* monoclinic HfO<sub>2</sub>(001) slab supported on non-crystalline SiO<sub>2</sub>, Hf atom (bonded to 6 O at 2.04 to 2.17 Å; 2.1 Å from the defect's centre; 1.6 Å into the monoclinic HfO2 from the interface) at an O vacancy (charge +2; 3.4 Å into the monoclinic HfO2 from the interface) in a stack: HSE06 ΔSCF (remark: atoms' shifts narrowly missed their lab check; one small model of the interface; atoms move off their sites; the defect has rebonded away from its first site; the frozen core made Hf's shifts 21% too large in test molecules) ΔBE (Hf 4f, same atom, with defect minus without) 1.18 eV